First-principles data

crystal & symmetry & system & functional & r2SCAN energy change on adsorption of H$_{2}$ without dissociation [eV] \\
\hline
Zr$_{5}$Ge$_{3}$ (0001) surface & P6$_{3}$/mcm & - & r2SCAN meta-GGA & -0.32 \\
MoMn2B4 & Immm & (112) surface & r2SCAN meta-GGA & -0.12 \\
BiScS$_{3}$ (11-20) surface & R3c & - & r2SCAN meta-GGA & -0.19 \\
distorted inverse spinel LiCuVO$_{4}$ (0 1 0) surface & - & - & r2SCAN meta-GGA & -0.12 \\
Er$_{3}$S$_{4}$ (2 0 1) surface & Cmmm & - & r2SCAN meta-GGA & -0.19 \\
Zn$_{8}$Se$_{7}$S (1 1 0) surface & F-43m & - & r2SCAN meta-GGA & -0.06 \\
orthorhombic Y$_{3}$Ge$_{5}$ (0 3 1) surface & - & - & r2SCAN meta-GGA & -0.21 \\
Mg$_{2}$Ge$_{2}$As$_{3}$P (3 0 -1) surface & C2 & - & r2SCAN meta-GGA & -0.11 \\
ZnAl$_{2}$GeN$_{4}$ (1 0 2) surface & I-42m & - & r2SCAN meta-GGA & -0.24 \\
Zr5Pb3Te & P63/mcm & (11-22) surface & r2SCAN meta-GGA & -0.40 \\
Lu4HfN5 & I4/mmm & (001) surface & r2SCAN meta-GGA & -0.09 \\
Ni$_{4}$AuAl$_{3}$ (1 1 2) surface & P4/mmm & - & r2SCAN meta-GGA & -0.30 \\
YPS (1 0 0) surface & Pnma & - & r2SCAN meta-GGA & -0.18 \\
Zn$_{3}$BeS$_{4}$ (1 0 2) surface & I-42m & - & r2SCAN meta-GGA & -0.07 \\
Sr$_{20}$Ta$_{8}$O$_{39}$ (0 0 1) surface & P1 & - & r2SCAN meta-GGA & -0.15 \\
MgHg$_{4}$Te$_{5}$ (1110) surface & I-4m2 & - & r2SCAN meta-GGA & -0.08 \\